Simulation summary

| Formula | System | Functional | Remark | Result |
|---|---|---|---|---|
| diamond cubic silicon | complex of the F interstitial and Au on a lattice site (F(i)–Au(Si)), charge +1, spin 1/2, about Cs symmetry | hybrid DFT (HSE06) | - | sum of Au atomic spin populations 0.12 electrons; sum of F atomic spin populations 0.01 electrons; sum of Si atomic spin populations 0.87 electrons |
| normal Si-O bond near the amorphous SiO2/amorphous InGaZnO4 interface (model 2) | 2.1 Å into the amorphous SiO2 from interface 1, total charge 0, reaction: Si-O + a free H atom → Si• + H-O | DFT (r2SCAN) | one path at one site in one model; an end point may not be fully relaxed; a higher saddle may be missing; more than one step, with one saddle converged; not checked against measurements | energy of the transition state relative to the neutral site alone and a free H atom 0.79 eV |
| SiO2 (amorphous, F coverage 4.1 nm⁻²) | etch step (*O)SiF3 + CHF3(g) → *OCHF2 + SiF4(g) (CHF3 breaking the last Si-O back bond; once the site has reacted with 1 HF), at the Si that starts bonded to F at 1.56, F at 1.57, F at 1.57 and O at 1.61 Å, whose 1.61 Å bond breaks, 1.45 nm² cell | r2SCAN+rVV10 | not checked against measurements; one patch of a glass that a learned potential made; one site of one small amorphous model; the surface is metastable, as it has a lower form | energy change on adsorption of the intact reactant (negative if bound) -0.31 eV; E(separated products) − E(separated reactants) -0.02 eV; reaction energy ΔE at the most favourable site found (isolated reactants to isolated products) -0.16 eV; reaction energy before product desorption (relative to isolated reactants) -0.30 eV; desorption energy of the gas-phase product 0.29 eV |
| gas-phase reaction MnCp(CO)2(CNMe) → MnCp(CO)2 + CNMe | CNMe: methyl isocyanide | ωB97M(2)//PBE0-D3(BJ) | this method missed its lab check; far from the other functionals; a ground state's spin is unsure | BDE at 298 K 307.4 kJ/mol |
| bond scission in adsorbed C2H6 to give 2 CH3* on Mo(110) | - | rev-vdW-DF2 | not checked against measurements | ΔE_rxn (species adsorbed separately) -0.91 eV |
| NaCl-type Al0.67Sc0.33N with Ge on 6.25% of cation sites, compensated by 2.08% cation-site vacancies | stress-free, one quasi-random Al28Sc16Ge3N48 cell | r2SCAN+rVV10 | - | mean atomic charge of Al from Bader analysis 2.52 e; mean atomic charge of Sc from Bader analysis 1.90 e; mean atomic charge of Ge from Bader analysis 2.08 e; mean atomic charge of N from Bader analysis -2.23 e |
| unimolecular gas-phase decomposition of VCl3(NCO) to VCl3 + NCO | - | PBE0-D3(BJ)//ωB97X-D3(BJ) | not checked against measurements | ΔE_diss(0 K) 3.21 eV |
| oP10-chromium tetraboride | r2SCAN structure, axes c < a < b | DFT (r2SCAN) | - | ρλ along the a axis at constant λ 31.7 ×10⁻¹⁶ Ω m²; product of bulk resistivity and electron mean free path for current along b, with constant mean free path 40.6 ×10⁻¹⁶ Ω m²; (ρ₀λ)_c, constant mean free path 111 ×10⁻¹⁶ Ω m²; ρ0λ from the directionally averaged conductivity in the constant-mean-free-path approximation 46.1 ×10⁻¹⁶ Ω m² |
| perovskite KTaO3 | (001) film at +1% biaxial strain, space group Amm2, pseudocubic axes a ≤ b | PBEsol on r2SCAN+rVV10 geometries | this method missed its lab check | electronic contribution to the permittivity along a 5.32; ε∞ (E ∥ b) 5.32; clamped-ion dielectric constant in the c direction 5.41 |
| wurtzite ZnO co-doped with Na (16.7% of cation sites) and Al (16.7% of cation sites) | stress-free, one quasi-random Zn32Na8Al8O48 cell, uniform polarization reversal through the layered hexagonal structure | DFT (LDA) | the same calculation in r2SCAN+rVV10 missed its lab check; real films switch at far lower fields | forward intrinsic coercive field (maximum-slope estimate from the switching path) 15.1 MV/cm; intrinsic switching field from the maximum slope of the energy path, backward 15.8 MV/cm |
| clean TiN(100) | reaction ZrCl4 → ZrCl3* + Cl*, 1.16 nm² cell, gas at 10 Pa | transition-state theory on optB88-vdW//r2SCAN+rVV10 | r2SCAN+rVV10 missed its lab check on sticking probabilities; the product can fall back, so it assumes a further step that takes 1 s | log10 of the net rate per site in s⁻¹ at 150 °C, ignoring competing reactions -14.6; log10 of the net rate per site in s⁻¹ at 250 °C, ignoring competing reactions -11.5; log10 of the net rate per site in s⁻¹ at 350 °C, ignoring competing reactions -9.5; log10 of the net rate per site in s⁻¹ at 450 °C, ignoring competing reactions -8.0 |
| amorphous InGaZnO4 | O atom (of a hydroxyl; neighbours Zn at 1.94 Å (which has 4 O), In at 2.15 Å (5 O), In at 2.30 Å (5 O); H at 1.016 Å; 1.02 Å from the defect) at interstitial H (charge +1; as a hydroxyl; nearest metals In at 2.5 Å, Ga at 2.5 Å, Zn at 2.5 Å, In at 2.5 Å and In at 3.0 Å), 1 eV broadening, energy scale calibrated to ZnO's measured peak | LAK with a full core hole on r2SCAN geometries | such values missed their lab check; a learned potential made the glass | rising-edge energy at 0.25 Mb in the O K-edge absorption spectrum 533.45 eV; centre of gravity of the oxygen K-edge X-ray absorption spectrum over 528–548 eV 539.66 eV; O K-edge NEXAFS peak position (1st of 2) 536.5 eV; O K-edge NEXAFS peak energy (2nd peak out of 2) 540.0 eV |
| sinoite (disilicon dinitride oxide) | Ar interstitial (Ar(i)) | DD-RSH-CAM | this charge state isn't settled | shortest Ar–O bond length, q = 0 2.55 Å; shortest Ar–O bond length, q = -2 2.55 Å |
| gas-phase dissociation InMe(OH)⁺ → In(OH) + CH3⁺ | - | ωB97M-V//ωB97X-D3(BJ) | not checked against measurements | dissociation energy D_0 3.75 eV |
| hexagonal lanthanum oxide | Zn on the La site (ZnLa), net spin 0 μB at charge -1 and 1 μB at charge -2 | hybrid DFT (HSE06) | one charge is never the lowest (negative U); the host also self-traps holes; such energies were too low in their lab check | Eem for hole capture at q = -2 (vertical, if radiative) 3.28 eV |
| CH3NH2* → CH3NH* + H* on Hf/N-terminated HfN(100) | - | harmonic transition-state theory on rev-vdW-DF2 | this method missed its lab check on barriers; the program warned about an electronic state; the barrier may be too low, as DFT didn't follow the whole path | 200 °C forward rate constant, log10(k/s⁻¹) 3.2; 300 °C forward rate constant, log10(k/s⁻¹) 4.9; 400 °C forward rate constant, log10(k/s⁻¹) 6.1; log10 of the reverse reaction rate per site in s⁻¹ at unit coverages and 300 °C 0.9; log10 of the reaction probability per gas-surface collision at 300 °C -1.5 |